Simulation summary

A C atom (in a molecule with no bond to the surface; bonded to N and 3 C; one of 2 alike) of intact adsorbed Mo(NtBu)2(NMe2)2 on α-cristobalite SiO2(101) slab with single (Q3) silanols at a coverage of 4.9 nm⁻² (areal coverage of 0.61 per square nanometer) was studied in PBEsol ΔSCF on r²SCAN+rVV10 geometries (remark: not checked against measurements), where its core-level C 1s binding-energy shift (relative to C bonded to N and 3 C in gaseous Mo(NtBu)2(NMe2)2) equals 0.51 eV.